Calculated properties

* HfTi$_3$Ge$_2$Si$_6$ (C2), neutral Ge-site vacancy (10-fold site), 36-atom simulation cell, with respect to the elemental phases: r2SCAN energy of formation 1.97 eV
* Y2PTe (P63/mmc), (11-20) surface, 8.1 Å film: PBEsol vacuum work function 3.52 eV
* MoCrC (P3m1), (11$\bar{2}$0) face, slab thickness = 4.4 Å: PBEsol mean nearest-neighbour distance 1.951 Å, slab thickness between the outermost nuclei 3.108 Å, minimum distance between any two atoms 1.879 Å
* Hf$_2$ZrNi (P4/mmm), Au substitutional on Ni, substituted fraction x = 1/8: HSEsol density of states N(E) averaged over approximately E$_F$ ± 0.4 eV 0.730 states/eV per atom
* SrB$_2$C$_2$ (I4/mcm): LAK computed lowest direct bandgap 0.884 eV
* Ir$_2$Rh$_9$Pt (P4/mmm), Pd substitutional on Pt, substituted fraction x = 1/4: HSE06 density of states N(E) averaged over approximately E$_F$ ± 0.4 eV 0.910 states/eV per atom
* Rb$_4$OBr$_2$ (I4/mmm), (100) face, slab thickness = 8.1 Å: r2SCAN IP 2.16 eV
* Ti$_4$N$_3$ (Cmmm): OFR2 density of states N(E) averaged over approximately E$_F$ ± 0.4 eV 0.494 states/eV per atom
* Ta2Nb4C3N3 (P-3m1), S substituting for N (next to 6 Ta), 1 in 12: PBEsol density of states N(E) averaged over approximately E$_F$ ± 0.4 eV 0.339 states/eV per atom
* CaZr$_2$Ir$_2$ (Fmmm): HSE06 computed band gap 0.00 eV
* Rb$_2$Ag$_2$ZrSe$_2$Te$_2$ (C2): HSE06 computed largest spacing between adjacent energy levels near the Fermi level 2.439 eV, computed HOMO-LUMO gap 2.439 eV
* Na4OI2 (I4/mmm), (100) surface, 4.6 Å film: r2SCAN IP 4.52 eV
* UCo$_2$Ge$_2$ (Cmmm), Si substitutional on Ge (site 1 of 2), substituted fraction x = 1/12: PBEsol length of lattice vector a 5.628 Å, b 5.627 Å, cell parameter along the c axis 9.498 Å, average of the 5 shortest interatomic distances from the doping site 2.260 Å, ΔV/V (per-atom volumes) -0.644 %
* CdZnSeTe (I2$_1$2$_1$2$_1$), Sb substitutional on Se (site 2 of 2), substituted fraction x = 1/8: r2SCAN+D4 computed largest spacing between adjacent energy levels near the Fermi level 0.728 eV, computed HOMO-LUMO gap 0.000 eV
* MnBr$_2$ (P6$_3$mc), two-dimensional (2D) nanosheet, 3-layer stack: EV93 conduction band minimum below the vacuum level 3.80 eV
* Mo3ReS4Se4 (Pmm2): rVV10 density of states N(E) averaged over approximately E$_F$ ± 0.4 eV 0.250 states/eV per atom
* PdSeS (P2$_1$3): MACE-MPA-0 (machine-learned potential) volume per atom 19.0 Å^3/atom
* VCr$_7$Fe (Fmm2): PBEsol volume per atom 11.2 Å^3/atom
* AgAl (P3m1), Au substitutional on Ag (site 3 of 3), Au doping level: 16.7%: WC density of states N(E) averaged over approximately E$_F$ ± 0.4 eV 0.339 states/eV per atom
* Ti4Ir2Co (R-3m), neutral Co-on-Ir antisite, 28-atom cell: BEEF-vdW density of states N(E) averaged over approximately E$_F$ ± 0.4 eV 0.949 states/eV per atom, spin polarization near E$_F$ 19.34 %, maximum spin magnetic moment on a single atom 0.835 Bohr magnetons
* VCrGe$_2$O$_8$ (Imm2): LDA density of states N(E) averaged over approximately E$_F$ ± 0.4 eV 0.260 states/eV per atom, spin polarization near E$_F$ 94.76 %, maximum spin magnetic moment on a single atom 2.203 Bohr magnetons
* Rb$_2$LiTiCl$_6$ (P$\bar{3}$m1), neutral Rb-site vacancy, cell size N$_{atoms}$ = 30: HSE06 computed largest spacing between adjacent energy levels near the Fermi level 1.974 eV, computed HOMO-LUMO gap 0.000 eV, M$_{tot}$ per cell 2 Bohr magnetons, maximum spin magnetic moment on a single atom 0.618 Bohr magnetons
* Ti$_3$InS$_6$ (P$\bar{3}$m1): r2SCAN density of states N(E) averaged over approximately E$_F$ ± 0.4 eV 0.372 states/eV per atom
* NiCu$_2$Al$_2$ (Cm), (010) face, slab thickness = 7.1 Å: PBEsol specific surface energy 1.94 J/m^2